Q: What does HSE06@PBE give for Pb2ZrHfO6 (Pmm2, no. 25)?
A: The calculated energy band gap is 3.24 eV.